First-principles data

r²SCAN with HSE06 band edges predicts that the point defect Mg_In in InAlO3 (indium aluminum oxide) (space group P6_3/mmc, No. 194) (remark: further charges may be stable) has a unpaired electrons (charge 0) of 1 and a unpaired electrons (charge -1) of 0.00. r²SCAN with HSE06 band edges gives Li on Ca's site in CaMg3GeN4 (space group Cm) (remark: further charges may be stable) a unpaired electrons (charge 0) of 1 and a unpaired electrons (charge -1) of 0.00. r²SCAN+rVV10 with HSE06 band edges gives the point defect V_Mg in ZnMgTeSe (space group R3m, No. 160) (remark: further charges may be stable) a unpaired electrons (charge -1) of 1 and a unpaired electrons (charge -2) of 0.00. r²SCAN with HSE06 band edges predicts that the point defect V_Sr in Sr3CaHf4O12 (strontium calcium hafnium oxide) (space group Pm, No. 6) (site 1b at 0.5 0.5 0.44) has a unpaired electrons (charge +2) of 0.00, a unpaired electrons (charge +1) of 1, a unpaired electrons (charge 0) of 0.00, a unpaired electrons (charge -1) of 1 and a unpaired electrons (charge -2) of 0.00. r²SCAN with HSE06 band edges gives the point defect O_i in monoclinic TaLaO4 (space group P2_1/c, No. 14) (remark: further charges may be stable) a unpaired electrons (charge +4) of 2, a unpaired electrons (charge +2) of 0.00, a unpaired electrons (charge +1) of 1, a unpaired electrons (charge 0) of 0.00 and a unpaired electrons (charge -2) of 0.00. r²SCAN+rVV10 with HSE06 band edges predicts that interstitial Te in ZnAl2Te4 (space group I-4) has a unpaired electrons (charge +2) of 0.00, a unpaired electrons (charge +1) of 1, a unpaired electrons (charge 0) of 0.00, a unpaired electrons (charge -1) of 1 and a unpaired electrons (charge -2) of 0.00. r²SCAN with HSE06 band edges predicts that In on Sn's site in rutile SnO2 (space group P42/mnm) (remark: further charges may be stable) has a unpaired electrons (charge 0) of 1 and a unpaired electrons (charge -1) of 0.00. r²SCAN+rVV10 with HSE06 band edges gives the point defect Cl_S in MoS2 (molybdenum sulfide) (space group P6_3/mmc, No. 194) (remark: further charges may be stable; The perfect crystal gains by a distortion that a defect or a carrier set off in another calculation, so it is probably unstable at 0 K, and these numbers are for the undistorted form) a unpaired electrons (charge +1) of 0.00 and a unpaired electrons (charge 0) of 1. r²SCAN with HSE06 band edges gives the point defect Cu_i in Y3CuO6 (yttrium copper oxide) (space group P-1, No. 2) (remark: further charges may be stable) a unpaired electrons (charge +3) of 0.00, a unpaired electrons (charge +2) of 1 and a unpaired electrons (charge +1) of 0.00. r²SCAN with HSE06 band edges predicts that Sb on Te's site in Sc2TeO6 (space group P42/mnm) (remark: further charges may be stable) has a unpaired electrons (charge 0) of 1 and a unpaired electrons (charge -1) of 0.00. r²SCAN with HSE06 band edges predicts that the point defect In_S in chalcopyrite InAgS2 (space group I-42d, No. 122) (remark: further charges may be stable) has a unpaired electrons (charge +3) of 0.00, a unpaired electrons (charge +2) of 1, a unpaired electrons (charge +1) of 0.00 and a unpaired electrons (charge 0) of 1. r²SCAN with HSE06 band edges predicts that the point defect Hf_Ta in Ta2O5 (tantalum oxide) (space group Cm, No. 8) (site 2a at 0.48 0 0.45) has a unpaired electrons (charge +1) of 0.00, a unpaired electrons (charge 0) of 1 and a unpaired electrons (charge -1) of 0.00. r²SCAN with HSE06 band edges gives the point defect N_Se in CuLaOSe (space group P4/nmm, No. 129) a unpaired electrons (charge 0) of 1 and a unpaired electrons (charge -1) of 0.00. r²SCAN with HSE06 band edges predicts that Ag on Zn's site in AgZn2AlSe4 (space group I-42m) has a unpaired electrons (charge 0) of 1 and a unpaired electrons (charge -1) of 0.00. r²SCAN+rVV10 with HSE06 band edges gives the point defect V_P in GaAgP2Se6 (space group P-31c, No. 163) a unpaired electrons (charge +1) of 0.00, a unpaired electrons (charge 0) of 1 and a unpaired electrons (charge -1) of 0.00. r²SCAN with HSE06 band edges gives the point defect Li_i in Li3SbO4 (space group P2/c, No. 13) a unpaired electrons (charge +1) of 0.00 and a unpaired electrons (charge 0) of 1.